{"formula": "gas-phase ion-pair formation e⁻ + Hf(NH2)2(NMe2) → Hf(NH2)(NMe2)⁺ + NH2⁻ + e⁻", "xc": "ωB97M-V//ωB97X-D3(BJ)", "remark": "not checked against measurements", "0 K thermochemical limit for the reaction [eV]": 9.70}
{"formula": "homogeneous gas-phase ligand metathesis RhCl(PF3)2 + SiH3N(CH3)2 → Rh(N(CH3)2)(PF3)2 + SiH3Cl", "xc": "collision-limit rate theory on ωB97M-V//ωB97X-D3(BJ)", "remark": "not checked against measurements; no saddle was found, and the real rate may be far lower", "log₁₀ of the upper-bound fraction of reactive collisions at 100 °C (infinite-pressure limit)": -5.8, "log₁₀ of the upper-bound fraction of reactive collisions at 200 °C (infinite-pressure limit)": -4.8, "log₁₀ of the upper-bound fraction of reactive collisions at 300 °C (infinite-pressure limit)": -4.2, "log₁₀ of the upper-bound fraction of reactive collisions at 400 °C (infinite-pressure limit)": -3.7}
{"formula": "amorphous HfO2 with 6.7 OH per nm²", "case": "reaction [C4H9N]H* + Hf(NMe2)4 → [C4H9N]Hf(NMe2)3* + HNMe2 (Hf(NMe2)4 = tetrakis(dimethylamido)hafnium) at a full inhibitor layer of butylamine (bound by BuNH2 + OH* → C4H10N* + H2O; 4.2 per nm²), 1.19 nm² cell, gas at 10 Pa", "xc": "transition-state theory on ωB97M-V//r2SCAN+rVV10", "remark": "not checked against measurements; one patch of a glass that a learned potential made; with estimated vibrations", "lg(k/s⁻¹) for the reaction starting from the adsorbed state, 250 °C": -14.7}
{"formula": "monoclinic zirconia", "sg": "P21/c", "case": "cadmium-for-zirconium substitution, in its lowest form at each charge", "xc": "HSE06", "remark": "not checked against measurements", "relaxation volume in charge state 0 [Å³]": 6.8, "slope of the defect formation energy versus biaxial strain in the (001) plane (tensile positive) for charge state 0 [meV/%]": -164, "strain coefficient of the formation energy for uniaxial stress along [100], tension positive, charge state q = 0 [meV/%]": -73}